ScAl2GaO6 in R3, Ge substituting for Al (site 2 of 2), 1 in 8
functional: PBEsol
M_tot per cell: 0.924 μB
largest single-site spin moment (m_max): 0.292 μB

Mg-Pd compound MgPd8 in #139, (100)-oriented surface, t_film = 16.5 Å
functional: r²SCAN
theoretical energy gap: 0.0 eV

ZrSnS4 in Cm
functional: r²SCAN+D3(BJ)
E_form: -1.2 eV atom⁻¹

ZnSiO3 in #72, Sn_Zn, 1 in every 8 substituted
functional: DD-r²SCANH
theoretical widest band gap in the vicinity of the Fermi level: 5.911 eV
theoretical gap between the highest occupied and lowest unoccupied levels: 5.911 eV

La2Cu4Zn3Ga in P-4m2, neutral Zn vacancy (4-fold site), 30-atom cell
functional: PBEsol
mean density of states in a window of roughly ±0.4 eV centred on EF: 0.660 states/eV per atom

Rh2O3(II)-type Al2O3, vanadium-for-Al substitution, 1 in every 16 substituted
functional: r²SCAN+D3(BJ)
theoretical gap between the highest occupied and lowest unoccupied levels: 1.104 eV

Co-Ag-Sn compound Co2AgSn4 in #166, (10-11)-oriented surface, t_film = 10.7 Å
functional: r²SCAN+rVV10
remark: doubtful: it includes the strain energy of another functional's geometry
surface energy per unit area: 1.2 J/m2

LaScAl4 in C2/m, neutral Sc-on-La antisite, 36-atom cell, from the pure elements
functional: r²SCAN
ΔEf: 0.0 eV

niobium rhodium sulfide Nb2RhS6 in #12, atomically thin sheet, 1-layer slab
functional: HSE06+D3(BJ)
mean density of states in a window of roughly ±0.2 eV centred on EF: 0.157 states/eV per atom

ZrICl in #12
functional: MACE-MPA-0+D3(BJ) (machine-learned potential)
E_form: -1.5 eV atom⁻¹

Nb3Ir in Pm-3n
functional: r²SCAN
lattice parameter along the a axis: 5.149 angstrom
measured: a = 5.139 Å (A15)

Ba6As4BiSb in #157
functional: WC
remark: doubtful: it includes the strain energy of another functional's geometry
E_form: -1.0 eV atom⁻¹